RuCoSi2 (P21, monoclinic) was studied in PBE, where its magnetic moment equals 0.23 μB per atom.